Computed values

Formula & Symmetry & Case & Functional & Result \\
\hline
orthorhombic Ba$_{2}$Au$_{3}$AgGa$_{4}$ & C222, #21 & Cs substituting for Ba, 1 out of 6 & HSE06 & substitution energy 2.30 eV \\
tetragonal LiAlCu$_{6}$ & P4/mmm, #123 & - & GGA-PBEsol & mean atomic volume 11.8 Å³ per atom \\